Calculated properties

TaNbMo12 (space group #148) by vdW-DF2 (remark: doubtful: it includes the strain energy of another functional's geometry) → E_mix (ref. NbMo6 and TaMo6, both R-3) -0.365 meV per atom